{"formula": "ordered Ta0.75Nb0.25C", "sg": "Pm-3m, No. 221", "case": "(001)-plane biaxial strain: +2.4%", "xc": "SevenNet-l3i5 (machine-learned potential)", "strain energy [meV/atom]": 27.89, "average in-plane normal stress (+ tensile, − compressive) [GPa]": 15.83}
{"formula": "In4Al2P3Sb3", "sg": "Cm, No. 8", "case": "+3.6% uniaxial deformation along [100]", "xc": "PET-OMat-S (machine-learned potential)", "strain energy [meV/atom]": 7.026, "tension-positive uniaxial stress [GPa]": 2.196}
{"formula": "In5Sn", "sg": "R32, No. 155", "case": "(0001)-plane biaxial strain: +1%", "xc": "PBEsol", "remark": "doubtful", "strain energy [meV/atom]": 0.535}
{"formula": "Sr4Bi3", "sg": "I-43d, No. 220", "case": "-1.2% uniaxial deformation along [111]", "xc": "PBE", "strain energy [meV/atom]": 0.434, "tension-positive uniaxial stress [GPa]": -0.327}
{"formula": "InGaSSe", "case": "ultrathin sheet, +1.5% equibiaxial in-plane strain", "xc": "PBEsol", "strain energy [meV/atom]": 3.182, "average in-plane stress σ2D (+ tensile, − compressive) [N/m]": 1.167}
{"formula": "YGe2SbTe5", "sg": "P3m1, No. 156", "case": "+2.4% strain along [0001], no Poisson relaxation", "xc": "LDA", "strain energy [meV/atom]": 3.389, "tension-positive uniaxial stress [GPa]": 1.653}
{"formula": "Cu2O", "sg": "R-3m", "case": "+2.4% uniaxial strain along [1-100], other dimensions held", "xc": "PET-OMAD-S (machine-learned potential)", "remark": "doubtful: it relaxed to a cell whose proportions differ from the given one's by over 8%", "strain energy [meV/atom]": 4.067, "tension-positive uniaxial stress [GPa]": 2.510}
{"formula": "HfZrSe2Te2", "case": "ultrathin sheet, +1.2% equibiaxial in-plane strain", "xc": "PET-OMat-S (machine-learned potential)", "strain energy [meV/atom]": 2.361, "average in-plane stress σ2D (+ tensile, − compressive) [N/m]": 0.712}
{"formula": "B2AsSb", "sg": "P-4m2, No. 115", "case": "(001)-plane biaxial strain: +2%", "xc": "LDA", "strain energy [meV/atom]": 9.514, "average in-plane normal stress (+ tensile, − compressive) [GPa]": 4.821}
{"formula": "HfZrSnSe6", "case": "ultrathin sheet, +1.5% equibiaxial in-plane strain", "xc": "MACE-MPA-0 (machine-learned potential)", "strain energy [meV/atom]": 4.149, "average in-plane stress σ2D (+ tensile, − compressive) [N/m]": 0.996}
{"formula": "rhombohedral Bi2Se3", "sg": "R-3m, No. 166", "case": "(0001)-plane biaxial strain: +2%", "xc": "PET-OMat-S+D3(BJ) (machine-learned potential)", "strain energy [meV/atom]": 5.460, "average in-plane normal stress (+ tensile, − compressive) [GPa]": 1.502}
{"formula": "Ga4Al2P3As3", "sg": "P3m1, No. 156", "case": "-0.5% uniaxial deformation along [11-20]", "xc": "GFN1-xTB (tight binding)", "strain energy [meV/atom]": 0.143, "tension-positive uniaxial stress [GPa]": -0.427}
{"formula": "Mo6PtAl", "sg": "Pm-3, No. 200", "case": "-3% uniaxial deformation along [110]", "xc": "EAM (force field)", "strain energy [meV/atom]": 11.56, "tension-positive uniaxial stress [GPa]": -7.484}
{"formula": "Cu2ZnSnS4", "sg": "I-4", "case": "+0.8% biaxial strain in the (001) plane", "xc": "PBEsol", "strain energy [meV/atom]": 0.576, "average in-plane normal stress (+ tensile, − compressive) [GPa]": 0.667}
{"formula": "Mo3AlC2 MAX phase", "case": "under biaxial strain of +2.4% in the (0001) plane, other dimensions fixed", "xc": "PET-OMAD-S (machine-learned potential)", "strain energy [meV/atom]": 18.41, "average in-plane normal stress (+ tensile, − compressive) [GPa]": 9.532}
{"formula": "Hf2ZrSnO8", "sg": "P1, No. 1", "case": "+1.6% uniaxial deformation along [001]", "xc": "PBEsol", "strain energy [meV/atom]": 1.975, "tension-positive uniaxial stress [GPa]": 3.616}
{"formula": "BiSbSe2Te", "case": "ultrathin sheet, +3% equibiaxial in-plane strain", "xc": "MACE-MPA-0 (machine-learned potential)", "strain energy [meV/atom]": 12.26, "average in-plane stress σ2D (+ tensile, − compressive) [N/m]": 1.996}
{"formula": "cubic BaTiO3", "case": "+1% uniaxial deformation along [110]", "xc": "PBEsol", "strain energy [meV/atom]": 1.139, "tension-positive uniaxial stress [GPa]": 2.869}
{"formula": "CoAl", "sg": "R-3m, No. 166", "case": "-0.75% uniaxial deformation along [11-20]", "xc": "SevenNet-0 (machine-learned potential)", "strain energy [meV/atom]": 0.217, "tension-positive uniaxial stress [GPa]": -0.755}
{"formula": "PbMnCl2I2", "case": "ultrathin sheet, +2.4% equibiaxial in-plane strain", "xc": "MACE-MPA-0 (machine-learned potential)", "strain energy [meV/atom]": 5.950, "average in-plane stress σ2D (+ tensile, − compressive) [N/m]": 0.739}
{"formula": "stannite-type CuZn2GaS4", "case": "+0.75% uniaxial deformation along [001]", "xc": "PBEsol", "strain energy [meV/atom]": 0.193, "tension-positive uniaxial stress [GPa]": 0.464}
{"formula": "Li3OCl", "sg": "Pm-3m", "case": "+0.75% biaxial strain in the (111) plane", "xc": "r2SCAN", "strain energy [meV/atom]": 0.477, "average in-plane normal stress (+ tensile, − compressive) [GPa]": 0.994}
{"formula": "ordered WSe1.5Te0.5", "case": "ultrathin sheet, uniaxial ΔL/L0 = +0.75% along the in-plane direction orthogonal to a shortest lattice vector", "xc": "Stillinger-Weber (force field)", "strain energy [meV/atom]": 0.640, "in-plane uniaxial stress (+ tensile, − compressive) [N/m]": 0.841}
{"formula": "rock-salt LaN", "sg": "Fm-3m", "case": "+3% biaxial strain in the (001) plane, other dimensions held", "xc": "PBE+D3(BJ)", "strain energy [meV/atom]": 28.61, "average in-plane normal stress (+ tensile, − compressive) [GPa]": 7.736}